NbMnB$_2$ (Amm2) was studied in DFT-PBE, where its calculated band gap equals 0.00 eV.
Within DFT-PBE, Sn2Si3Ge5 (R3m) (-2.25% biaxial strain in the (11-20) plane, other dimensions held) is found to have a mean nearest-neighbor separation of 2.444 Å, a d$_{min}$(Si–first shell) of 2.372 Å and a longest Si–X distance (X = first-shell neighbor) of 2.470 Å.
Within DFT-PBEsol, Cu2Cd (P63/mmc) is found to have a cell length a of 4.969 Å, a c-axis lattice parameter of 15.86 Å, a D$_{calc}$ of 9.383 g/cm^3 and a mean nearest-neighbor separation of 2.585 Å. Experimentally, it has a = 5, c = 16.17 Å (MgNi2 type).
Se$_3$O$_4$ (Pmmm) was studied in SevenNet-l3i5 (machine-learned potential) (remark: doubtful: it includes the strain energy of another functional's geometry), where its formation enthalpy equals -0.14 eV per atom.